Calculated properties

PBE run on Sn2ZrPtTe2S2Se4, 2D sheet (remark: doubtful: it includes the strain energy of another functional's geometry) finished: mixing energy relative to isostructural SnPtTeSSe2 and SnZrTeSSe2 sheets = 26.50 meV per atom